K3W4S12 in Im-3m, 8 GPa by r²SCAN → cell volume per atom 20.7 Å³/atom
LaAgAl3 in I4mm by PBE → cell volume per atom 21.3 Å³/atom
La3TiAl2O9 in Cmmm, +1.6% biaxial strain in the (001) plane by SevenNet-0 (machine-learned potential) → cell volume per atom 11.8 Å³/atom
MgCdSSe in P3m1 by PET-OMAD-S (machine-learned potential) → cell volume per atom 25.4 Å³/atom